[r²SCAN+rVV10] FeTaSe4 (Pmn21): magnetic moment per atom = 0.0 μ_B/atom
[DFT-r2SCAN] Cr2NiRh (Pmmn): magnetic moment per atom = 0.0 μ_B/atom
[DFT-r2SCAN] RaRu2O6 (P-31m): magnetic moment per atom = 0.0 μ_B/atom
[DFT-r2SCAN] NaCuMnSe2S (No. 63): magnetic moment per atom = 0.5 μ_B/atom